First-principles data

formula & case & functional & remark & result \\
\hline
near-interface Ga dangling bond backed by three N, SiO2 on GaN(1-100) & 0.7 Å into the GaN from interface 2, total charge 0, reaction: Ga• + HF → Ga-F + H & HSE06 & one path at one site in one model; an end point may not be fully relaxed; not checked against measurements & initial-state energy relative to the isolated neutral dangling bond and gas-phase HF 0.07 eV; EFS − E(DB⁰) − E(HF, gas) 0.97 eV; ΔE_rxn (separated reactants → separated products) 0.83 eV \\
C adatom dangling bond above a second-layer C, backed by three Si, near the SiO2/4H-SiC interface on the polar faces & 0.5 Å into the amorphous SiO2 from interface 1, the Si face, (0001), of 4H-SiC against SiO2, total charge 0, reaction: C• + HF → C-F + H & RPBE & one path at one site in one model; the released atom ends up bonded, not free; an end point may not be fully relaxed; the path dips below its start; not checked against measurements & initial-state energy relative to the isolated neutral dangling bond and gas-phase HF 0.13 eV \\